Computed values

When Ga4Zn4Ca7 in Immm is calculated with r²SCAN+rVV10, the ΔEf is -0.40 eV per atom.

When Hf2SbN2 in P-3m1 (wavelength: 633, thickness: 10) is calculated with r²SCAN, the lowest principal plasma energy is 1.16 eV, the power reflection coefficient at 633 nm is 38 %, the −ε′/ε″ (633 nm) is 0.00, the lightness index L* is 63, the a* (CIE 1976 L*a*b*) is 6 and the colour coordinate b* is 3.